| compound | case | functional | remark | O 1s binding energy shift without final-state effects, relative to the O average in the defect-free film [eV] | defect-induced initial-state shift in the O 1s binding energy of the same atom [eV] |
|---|---|---|---|---|---|
| amorphous In-Ga-Zn oxide (In:Ga:Zn = 2:1:3) | O atom (bonded to 2 In, 1 Ga and 1 Zn; 2.94 Å from the defect) at an O vacancy holding one H (charge -1; as H on metal; the missing O was bonded to 1 In, 1 Ga and 2 Zn; nearest metals In at 1.9 Å, Ga at 1.9 Å, Zn at 2.4 Å, Zn at 2.4 Å and Zn at 3.4 Å) | r²SCAN | not checked against measurements; a learned potential made the glass; it may ionize in a larger cell; metals trap two of the electrons, and in HSE06 such forms are almost never as stable as charge +1; without the cell's charged background, about 0.2 eV higher per unit of positive charge; with the core hole its sign may differ | 0.41 | 0.25 |